{"compound": "HfSi5C6", "space_group": "R3", "method": "MS1", "mean atomic volume [A^3/atom]": 11.2}
{"compound": "MgNiPd2", "space_group": "P4/mmm, tetragonal", "method": "PBEsol+DMFT", "highest long-lived on-site d-electron moment in the paramagnetic (PM) phase [μB]": 0.766, "largest instantaneous d-shell magnetic moment [μB]": 1.028, "quasiparticle mass enhancement": 4.803}